Simulation summary

* Nb-doped 2H-MoTe2 (P63/mmc) with 4.17% of Mo sites substituted (5.4×10²⁰ cm⁻³), layered bulk crystal, periodic neutral dopants, pristine r2SCAN+rVV10 cell, no SOC: HSE06 on r²SCAN+rVV10 geometries (remark: not checked against measurements; the sampled k-points may miss some valleys) distance of E_F below the VB edge 0.130 eV, ε_c − ε_F 1.265 eV
* F-43m InSb host with zinc incorporated at 1.56% of the indium lattice positions (2.3×10²⁰ cm⁻³), periodic dopant array, charge state q = 0, cell fixed to the undoped r2SCAN+rVV10 lattice, no SOC: LAK on r²SCAN geometries (remark: not checked against measurements) depth of the Fermi level below the VBM (pristine host, same hole density, compensating jellium) 0.126 eV
* F-43m GaAs host with tin incorporated at 3.12% of the arsenic lattice positions (6.9×10²⁰ cm⁻³), periodic neutral impurities, r2SCAN lattice of the undoped host, spin-orbit coupling neglected: TASK on r²SCAN geometries (remark: not checked against measurements) depth of the Fermi level below the VBM (pristine host, same hole density, compensating jellium) 0.235 eV
* F-43m AlAs host with zinc incorporated at 1.56% of the aluminum lattice positions (3.4×10²⁰ cm⁻³), periodic neutral impurities, r2SCAN lattice of the undoped host, spin-orbit coupling neglected: TASK on r²SCAN geometries (remark: not checked against measurements) distance of E_F below the VB edge 0.086 eV, ε_c − ε_F 2.481 eV
* F-43m GaSb host with germanium incorporated at 1.56% of the antimony lattice positions (2.7×10²⁰ cm⁻³), periodic dopant array, charge state q = 0, cell fixed to the undoped r2SCAN+rVV10 lattice, no SOC: r²SCAN (remark: not checked against measurements) rigid-band E_V − E_F of the undoped host at the same hole density 0.163 eV, density of states at the Fermi energy for a rigid-band model of the pristine host with equal hole density 2.6e+21 per eV per cm³
* AlAs (F-43m) with Cd on 3.12% of the Al sites (6.8×10²⁰ cm⁻³), periodic array of neutral dopants, at the undoped r2SCAN lattice, no spin-orbit coupling: r²SCAN (remark: not checked against measurements) distance of E_F below the VB edge 0.118 eV, ε_c − ε_F 1.840 eV
* germanium (space group Fd-3m) substitutionally doped with vanadium to 6.8×10²⁰ atoms/cm³ (1.56 atomic percent), regularly spaced neutral dopants, constrained to the pristine r2SCAN cell, no SO coupling, CBM assigned to the L point: LAK on r²SCAN geometries (remark: not checked against measurements) distance of E_F below the VB edge 0.230 eV, ε_c − ε_F 1.144 eV
* InSb (F-43m) with Ge on 3.12% of the Sb sites (4.5×10²⁰ cm⁻³), periodic array of neutral dopants, at the undoped r2SCAN+rVV10 lattice, no spin-orbit coupling: TASK on r²SCAN geometries (remark: not checked against measurements) rigid-band E_V − E_F of the undoped host at the same hole density 0.210 eV, density of states at the Fermi energy for a rigid-band model of the pristine host with equal hole density 3.4e+21 per eV per cm³
* SiGe (F-43m) with Zn on 6.25% of the Ge sites (1.5×10²¹ cm⁻³), ordered alloy, periodic array of neutral dopants, at the undoped r2SCAN lattice, no spin-orbit coupling: TASK on r²SCAN geometries (remark: not checked against measurements) rigid-band E_V − E_F of the undoped host at the same hole density 0.744 eV, density of states at the Fermi energy for a rigid-band model of the pristine host with equal hole density 7e+21 per eV per cm³
* Zn-doped GaAlAs2 (P-4m2, 1.4×10²¹ cm⁻³, 12.5% of Ga sites substituted), chemically ordered alloy, periodic neutral impurities, r2SCAN lattice of the undoped host, spin-orbit coupling neglected: TASK on r²SCAN geometries (remark: not checked against measurements) distance of E_F below the VB edge 0.269 eV, ε_c − ε_F 2.299 eV
* AlAs (F-43m) with a substitutional cadmium concentration of 1.4×10²¹ cm⁻³ (6.25% of the aluminum sublattice), periodic neutral impurities, r2SCAN lattice of the undoped host, spin-orbit coupling neglected: TASK on r²SCAN geometries (remark: not checked against measurements) depth of the Fermi level below the VBM (pristine host, same hole density, compensating jellium) 0.231 eV
* Cd-doped GaAlAs2 (P-4m2, 1.4×10²¹ cm⁻³, 12.5% of Al sites substituted), chemically ordered alloy, periodic neutral impurities, r2SCAN lattice of the undoped host, spin-orbit coupling neglected: LAK on r²SCAN geometries (remark: not checked against measurements) distance of E_F below the VB edge 0.230 eV, ε_c − ε_F 1.892 eV
* ZnTe (F-43m) with Na on 3.12% of the Zn sites (5.6×10²⁰ cm⁻³), periodic array of neutral dopants, at the undoped r2SCAN+rVV10 lattice, no spin-orbit coupling: r²SCAN (remark: not checked against measurements) depth of the Fermi level below the VBM (pristine host, same hole density, compensating jellium) 0.160 eV
* SiGe (F-43m) with Be on 3.12% of the Si sites (7.3×10²⁰ cm⁻³), ordered alloy, periodic array of neutral dopants, at the undoped r2SCAN lattice, no spin-orbit coupling: LAK on r²SCAN geometries (remark: not checked against measurements) depth of the Fermi level below the VBM (pristine host, same hole density, compensating jellium) 0.439 eV
* ZnSe (F-43m) with a substitutional sodium concentration of 1.4×10²¹ cm⁻³ (6.25% of the zinc sublattice), periodic neutral impurities, r2SCAN lattice of the undoped host, spin-orbit coupling neglected: r²SCAN (remark: not checked against measurements) rigid-band E_V − E_F of the undoped host at the same hole density 0.225 eV, density of states at the Fermi energy for a rigid-band model of the pristine host with equal hole density 9.5e+21 per eV per cm³
* heavily zinc-doped silicon (Fd-3m, 3.12% of sites substituted, 1.5×10²¹ cm⁻³), periodic neutral impurities, r2SCAN lattice of the undoped host, spin-orbit coupling neglected: TASK on r²SCAN geometries (remark: not checked against measurements; the band is ill-defined at some k-points; the Fermi level is uncertain) distance of E_F below the VB edge 0.727 eV, ε_c − ε_F 1.454 eV
* heavily vanadium-doped germanium (Fd-3m, 3.12% of sites substituted, 1.4×10²¹ cm⁻³), regularly spaced neutral dopants, constrained to the pristine r2SCAN cell, no SO coupling, CBM assigned to the L point: LAK on r²SCAN geometries (remark: not checked against measurements) rigid-band E_V − E_F of the undoped host at the same hole density 0.486 eV, density of states at the Fermi energy for a rigid-band model of the pristine host with equal hole density 4.9e+21 per eV per cm³
* GaAs (F-43m) with a substitutional tin concentration of 1.4×10²¹ cm⁻³ (6.25% of the arsenic sublattice), periodic neutral impurities, r2SCAN lattice of the undoped host, spin-orbit coupling neglected: TASK on r²SCAN geometries (remark: not checked against measurements) rigid-band E_V − E_F of the undoped host at the same hole density 0.364 eV, density of states at the Fermi energy for a rigid-band model of the pristine host with equal hole density 6.1e+21 per eV per cm³
* diamond-structure Si (Fd-3m) in which In replaces 0.781% of the atoms (N_In = 3.9×10²⁰ cm⁻³), periodic neutral impurities, r2SCAN lattice of the undoped host, spin-orbit coupling neglected: LAK on r²SCAN geometries (remark: not checked against measurements) rigid-band E_V − E_F of the undoped host at the same hole density 0.163 eV, density of states at the Fermi energy for a rigid-band model of the pristine host with equal hole density 3.7e+21 per eV per cm³
* GaAlAs2 (P-4m2) with Cd on 6.25% of the Ga sites (6.8×10²⁰ cm⁻³), ordered alloy, periodic array of neutral dopants, at the undoped r2SCAN lattice, no spin-orbit coupling: HSE06 on r²SCAN geometries (remark: not checked against measurements) rigid-band E_V − E_F of the undoped host at the same hole density 0.188 eV, density of states at the Fermi energy for a rigid-band model of the pristine host with equal hole density 5.7e+21 per eV per cm³
* P-doped 2H-MoS2 (P63/mmc) with 1.56% of S sites substituted (5.8×10²⁰ cm⁻³), layered bulk crystal, periodic neutral dopants, pristine r2SCAN+rVV10 cell, no SOC: HSE06 on r²SCAN+rVV10 geometries (remark: not checked against measurements) rigid-band E_V − E_F of the undoped host at the same hole density 0.343 eV, density of states at the Fermi energy for a rigid-band model of the pristine host with equal hole density 2.7e+21 per eV per cm³
* F-43m GaSb host with beryllium incorporated at 3.12% of the gallium lattice positions (5.5×10²⁰ cm⁻³), periodic dopant array, charge state q = 0, cell fixed to the undoped r2SCAN+rVV10 lattice, no SOC: r²SCAN (remark: not checked against measurements) rigid-band E_V − E_F of the undoped host at the same hole density 0.254 eV, density of states at the Fermi energy for a rigid-band model of the pristine host with equal hole density 3.4e+21 per eV per cm³
* F-43m GaP host with cadmium incorporated at 1.56% of the gallium lattice positions (3.9×10²⁰ cm⁻³), periodic neutral impurities, r2SCAN lattice of the undoped host, spin-orbit coupling neglected: r²SCAN (remark: not checked against measurements) rigid-band E_V − E_F of the undoped host at the same hole density 0.137 eV, density of states at the Fermi energy for a rigid-band model of the pristine host with equal hole density 4.3e+21 per eV per cm³
* AlSb (F-43m) with a substitutional silicon concentration of 1.1×10²¹ cm⁻³ (6.25% of the antimony sublattice), periodic dopant array, charge state q = 0, cell fixed to the undoped r2SCAN+rVV10 lattice, no SOC: TASK on r²SCAN geometries (remark: not checked against measurements) depth of the Fermi level below the VBM (pristine host, same hole density, compensating jellium) 0.283 eV